First-principles data

1. the gas-phase dissociation Co(acac)(C4H6) → Co(C4H6) + acac, acac: acetylacetonato, ligand: butadiene: PBE0-D3(BJ)//ωB97X-D3(BJ) (remark: not checked against measurements; a ground state's spin is unsure) BDE at 0 K 4.27 eV
2. gas-phase dissociation V(vinyl)4 → V(vinyl)3 + C2H3: B2GP-PLYP-D3(BJ)//ωB97X-D3(BJ) (remark: not checked against measurements) BDE at 0 K 2.47 eV
3. the gas-phase dissociation Hf(NMe2)3(NSi2H6) → Hf(NMe2)2(NSi2H6) + NMe2: B2GP-PLYP-D3(BJ)//ωB97X-D3(BJ) (remark: not checked against measurements) BDE at 0 K 4.24 eV
4. gas-phase dissociation SbCl3(NHMe2) → SbCl2(NHMe2) + Cl: CCSD(T)//ωB97X-D3(BJ) (remark: not checked against measurements) BDE at 0 K 3.51 eV
5. Mn(CO)5 + SiH3 dissociation channel of the isolated Mn(SiH3)(CO)5 molecule: PBE0-D3(BJ)//ωB97X-D3(BJ) (remark: not checked against measurements) BDE at 0 K 2.52 eV
6. gas-phase dissociation SiEt(NMe2)2 → SiEt(NMe2) + NMe2: CCSD(T)//ωB97X-D3(BJ) (remark: not checked against measurements) BDE at 0 K 2.26 eV
7. the gas-phase dissociation Ge(allyl)2 → Ge(allyl) + allyl: CCSD(T)//ωB97X-D3(BJ) (remark: not checked against measurements) BDE at 0 K 2.11 eV
8. the gas-phase dissociation TaCl4(hfac) → TaCl3(hfac) + Cl, hfac: hexafluoroacetylacetonato: r²SCAN-D4//ωB97X-D3(BJ) (remark: not checked against measurements) BDE at 0 K 3.22 eV
9. gas-phase dissociation LaH(OiPr)2 → La(OiPr)2 + H: B2GP-PLYP-D3(BJ)//ωB97X-D3(BJ) (remark: not checked against measurements) BDE at 0 K 2.64 eV
10. gas-phase dissociation Hf(OMe)4(SMe2) → Hf(OMe)4 + Me2S: B2GP-PLYP-D3(BJ)//ωB97X-D3(BJ) (remark: not checked against measurements) BDE at 0 K 0.49 eV
11. the gas-phase dissociation Hf(OMe)4(OMe2) → Hf(OMe)3(OMe2) + OCH3: ωB97M-V//ωB97X-D3(BJ) (remark: not checked against measurements) BDE at 0 K 5.15 eV
12. gas-phase dissociation SbCl3(PMe3) → SbCl2(PMe3) + Cl: B2GP-PLYP-D3(BJ)//ωB97X-D3(BJ) (remark: not checked against measurements) BDE at 0 K 3.32 eV
13. gas-phase dissociation BMe2(CH2SiMe3) → BMe2 + CH2SiMe3: ωB97M-V//ωB97X-D3(BJ) (remark: not checked against measurements) BDE at 0 K 4.57 eV
14. the gas-phase dissociation MgCp(SiMe3) → Mg(SiMe3) + Cp: PBE0-D3(BJ)//ωB97X-D3(BJ) (remark: not checked against measurements) BDE at 0 K 3.49 eV
15. the gas-phase dissociation GeCl3(NSi2H6) → GeCl3 + NSi2H6: CCSD(T)//ωB97X-D3(BJ) (remark: not checked against measurements) BDE at 0 K 4.03 eV
16. the gas-phase dissociation Mo(C2Me2)(CO)5 → Mo(C2Me2)(CO)4 + CO, C2Me2: 2-butyne: PBE0-D3(BJ)//ωB97X-D3(BJ) (remark: not checked against measurements) BDE at 0 K 0.98 eV
17. the gas-phase dissociation CoCp(N2) → Co(N2) + Cp: CCSD(T)//ωB97X-D3(BJ) (remark: not checked against measurements; some of this molecule's thresholds have a large triples correction; a ground state's spin is unsure) BDE at 0 K 4.15 eV
18. gas-phase dissociation Zr(NMe2)3(O2CH) → Zr(NMe2)3 + O2CH: PBE0-D3(BJ)//ωB97X-D3(BJ) (remark: not checked against measurements) BDE at 0 K 5.45 eV
19. vapor-phase elimination of atomic Cl from VCl3(NiPr2) to give VCl2(NiPr2): B2GP-PLYP-D3(BJ)//ωB97X-D3(BJ) (remark: not checked against measurements; spin-contaminated) BDE at 0 K 2.69 eV
20. gas-phase dissociation CrO2(OH)(OtBu) → CrO2(OtBu) + OH: PBE0-D3(BJ)//ωB97X-D3(BJ) (remark: not checked against measurements; the double hybrid and the other functionals disagree) BDE at 0 K 3.29 eV
21. gas-phase dissociation Co(MeCp)(C4H6) → Co(C4H6) + MeCp, ligand: butadiene: ωB97M-V//ωB97X-D3(BJ) (remark: not checked against measurements; the double hybrid and the other functionals disagree; a ground state's spin is unsure) BDE at 0 K 3.84 eV
22. gas-phase dissociation Co(EtCp)F → CoF + EtCp: B2GP-PLYP-D3(BJ)//ωB97X-D3(BJ) (remark: not checked against measurements; a ground state's spin is unsure) BDE at 0 K 3.69 eV
23. vapor-phase elimination of atomic Cl from HfCl3(NSi2H6) to give HfCl2(NSi2H6): CCSD(T)//ωB97X-D3(BJ) (remark: not checked against measurements) BDE at 0 K 5.27 eV
24. gas-phase dissociation MnCp(CO)2(NCMe) → MnCp(CO)(NCMe) + CO, NCMe: acetonitrile: ωB97M-V//ωB97X-D3(BJ) (remark: not checked against measurements; the double hybrid and the other functionals disagree; a ground state's spin is unsure) BDE at 0 K 1.43 eV